{"formula": "bare Mo(110) vs. β-Si3N4(0001), σ(OH) = 6.0 nm⁻², σ(NH) = 6.0 nm⁻²", "case": "initial uptake of Mo(CO)6 with no inhibitor, precursor pressure of 10 Pa", "xc": "transition-state theory on rev-vdW-DF2//r2SCAN+rVV10 (no better than guessing on published processes)", "remark": "this method missed its lab check on sticking probabilities; first steps on ideal surfaces, not a film's selectivity; the slab has a lower form; this approach missed its lab check on selectivity; uptake on Mo(110) may be too high", "log₁₀ of the uptake-rate ratio of Mo(110) to hydroxylated Si3N4 at 150 °C": 17.1, "log₁₀ of the uptake-rate ratio of Mo(110) to hydroxylated Si3N4 at 250 °C": 14.6, "log₁₀ of the uptake-rate ratio of Mo(110) to hydroxylated Si3N4 at 350 °C": 12.8}